compound; space group; case; theory; remark; result; measured
(1 0 1)-oriented ScNi₂Pt₉CuZn₃ surface; #47; -; RPBE; -; "adsorption energy of atomic hydrogen at the GGA-RPBE level -0.53 eV; RPBE adsorption energy of OH -0.45 eV; ΔE(*H) − ΔE(*OH) (GGA-RPBE) -0.07 eV"; -
SrCaBiTaO6; R3; (01-15) surface; r²SCAN; -; surface energy σ 1.0 J/m²; -
Ba2Sr2Ni8V8O31F; P1; -; r2SCAN+U; the magnetic order is undecided; "maximum atomic magnetic moment μ_max 1.68 Bohr magnetons; saturation magnetic polarisation Js 0.06 T; E(lowest non-FM order) − E(FM) -21 meV per magnetic atom"; -
NiCo₃Te₈; #10; -; r²SCAN; -; "shear modulus μ 40 GPa; elastic modulus 100 GPa"; -
La31YCTe23; P1; (-111) surface; r2SCAN+rVV10; -; surface energy σ 0.9 J/m²; -
Ca₁₇PbO₁₈; #123; -; an optimally tuned hybrid (PBE-based); -; "tuned fraction of short-range exact exchange 21.3 %; WF spread Ω for the orbital used to tune the hybrid 2.61 Å²"; -
Sr2MgPt2; Immm; -; r²SCAN; -; "shear modulus μ 30 GPa; elastic modulus 77 GPa"; -
gamma-P₃N₅; -; -; r²SCAN; -; net magnetic moment μ 0.0 μB per atom; -
SrGeOSe₂; #19; As_Se defect; r2SCAN+rVV10, against HSE06's band edges; -; "acceptor level position above Ev 1.67 eV; deepest defect energy level (above the VBM or below the CBM, whichever is closer) 1.67 eV; acceptor PL peak energy 1.28 eV; classical capture barrier height in the configuration coordinate diagram 0.91 eV"; -
BiVO₄; #153; -; r²SCAN; -; "mass per unit volume 5.20 g/cm^3; cohesive energy (E_coh) 5.08 eV atom⁻¹"; BiVO4 (pucherite, Pbcn): density 6.63 g/cm³ (calculated from unit cell, X-ray)
Sc₂Zr₃S₉; #166; -; r2SCAN+rVV10; -; volume per atom 22 A^3/atom; -
ordered CuGa₀.₅Al₀.₅O₂; #15; N_O defect; the study of a defect (r2SCAN, along one configuration coordinate); -; acceptor emission bandwidth at RT 0.21 eV; -
Sc9Bi5O5; P4/n; compare: mixture; LDA; -; "volume V calculated within the local density approximation (LDA) 18.52 A^3/atom; LDA formation energy -2.160 eV atom⁻¹"; -
KLiMgTe₂; #14; Na_Mg defect; the study of a defect (r2SCAN, against HSE06's band edges, with one trapped carrier's self-interaction removed); -; E_form (mid-gap Fermi level, growth conditions favoring the defect) -0.11 eV; -
Lu2TaC2Sb; P63/mmc; -; r²SCAN; -; E_form -0.8 eV atom⁻¹; -
RuPdGa₂; #51; -; r²SCAN; -; bulk modulus B 186 GPa; -
ZnGeMoO₆; #113; -; HSE06; -; volume per atom 14 A^3/atom; -
CdZn4O5; Pna21; (150) surface; r²SCAN; -; surface energy σ 1.1 J/m²; -
Ba2MgZnAs2F2; P-4m2; -; DD-r2SCANH with spin-orbit coupling; -; calculated VBM–CBM gap 2.3 eV; -
(1 1 1)-oriented MgNi₈In₃N₂ surface; #10; spin polarization neglected; r²SCAN; -; surface energy σ 1.4 J/m²; -
NbIn; #129; -; r2SCAN+rVV10; -; bulk modulus B 125 GPa; -
(2 0 1)-oriented ZrFe₄Si₂ surface; #58; -; r²SCAN; -; work function φ 4.3 eV; -
(213̄0)-oriented In₂Bi surface; #194; -; r2SCAN+rVV10; perhaps lowered by a distortion; surface energy σ 0.5 J/m²; -
PtSbPo; #198; -; r²SCAN; -; net magnetic moment μ 0.0 μB per atom; -
V2WO8; Cmcm; -; r2SCAN+rVV10; -; volume per atom 13 A^3/atom; -
(011̄3)-oriented Fr₂Au surface; #164; -; r2SCAN+rVV10; -; surface energy σ 0.1 J/m²; -
Y₂ReO₆; #136; -; HSE06; -; calculated smallest direct band-gap energy Eg,dir 1.74 eV; -
Ti₂Pb₂N; #164; -; r²SCAN; -; net magnetic moment μ 0.0 μB per atom; -
CuAl₂BO₆; #62; -; r2SCAN+U; -; "shear modulus μ 132 GPa; elastic modulus 327 GPa"; -
ordered Nd₂Te₀.₅Se₂.₅; #82; -; r²SCAN; -; "Wulff-averaged surface energy 0.61 J/m²; flatness of the crystal's equilibrium form 1.12; Wulff shape elongation 1; equilibrium morphology sphericity 0.95; formation energy ΔEf for a 5 nm crystallite -1.974 eV atom⁻¹"; -
MoO(OH); #62; -; r2SCAN+U; -; "maximum atomic magnetic moment μ_max 1.73 Bohr magnetons; saturation magnetic polarisation Js 0.00 T; E(lowest non-FM order) − E(FM) -32 meV per magnetic atom"; -
LiSi4Te; P-3m1; -; r2SCAN+rVV10; -; "mass per unit volume 3.18 g/cm^3; E_hull (compound itself excluded from the hull) 162 meV/atom; cohesive energy (E_coh) 4.05 eV atom⁻¹"; -